First-principles data

## PtNiSi2 in Pmn21, (100) surface, 7.0 Å film
DFT-PBEsol results
average DOS within approximately ±0.2 eV of the Fermi level: 0.404 states/eV per atom

## Re<sub>2</sub>AlB<sub>2</sub> in Cmmm, (110) surface, 11.7 Å film
DFT-PBE results
average DOS within approximately ±0.2 eV of the Fermi level: 0.487 states/eV per atom

## L10 PdAu
DFT-PBEsol results
remark: doubtful
average DOS within approximately ±0.2 eV of the Fermi level: 0.673 states/eV per atom

## Cu3Al in P21/m, (010) surface, 6.7 Å film
DFT-PBEsol results
remark: doubtful
average DOS within approximately ±0.2 eV of the Fermi level: 0.332 states/eV per atom

## HfSeTe in P3m1, 2D slab, 4 layers
PBE+D3(BJ) results
average DOS within approximately ±0.2 eV of the Fermi level: 0.220 states/eV per atom

## NiAl<sub>5</sub> in P2/m, (001) surface, 19.4 Å film
DFT (LDA) results
remark: doubtful: the cells may differ in a second way, such as a distortion that only some of them made, so their differences needn't come from the stated change
average DOS within approximately ±0.2 eV of the Fermi level: 0.390 states/eV per atom

## Fe<sub>3</sub>Co<sub>2</sub>Pt in P4/mmm, (110) surface, 7.8 Å film
DFT-r2SCAN results
average DOS within approximately ±0.2 eV of the Fermi level: 0.609 states/eV per atom
spin polarization near E<sub>F</sub>: -59.38 %
maximum local spin moment: 3.215 Bohr magnetons

## HfTe3 in P21/m
DFT-PBEsol results
average DOS within approximately ±0.2 eV of the Fermi level: 0.336 states/eV per atom

## WMo in Cmmm, (100) surface, 9.5 Å film
DFT-PBE results
average DOS within approximately ±0.2 eV of the Fermi level: 1.031 states/eV per atom

## zirconium (Zr), slab model of the (111) surface, about 10 Å thick, with Ti for the outermost Zr
WC results
average DOS within approximately ±0.2 eV of the Fermi level: 1.631 states/eV per atom
spin polarization near E<sub>F</sub>: 19.82 %
maximum local spin moment: 0.713 Bohr magnetons

## ZrTiSi2 in Pmc21, (010) surface, 15.4 Å film
PW91 results
average DOS within approximately ±0.2 eV of the Fermi level: 0.626 states/eV per atom

## iron diantimonide (FeSb<sub>2</sub>), slab model of the (010) surface, about 13 Å thick, with Sn for the outermost Sb
DFT-PBE results
average DOS within approximately ±0.2 eV of the Fermi level: 0.804 states/eV per atom
spin polarization near E<sub>F</sub>: -29.97 %
maximum local spin moment: 1.646 Bohr magnetons